Simulation summary

Within r²SCAN+D3(BJ), orthorhombic silicon(IV) sulfide (Ibam) is found to have a calculated band gap Eg of 3.1 eV.

GaTaSeCl₄ (C2) (under uniaxial strain of -2% in the [100] direction) was studied in HSE06 hybrid DFT, where its calculated band gap Eg equals 2.5 eV.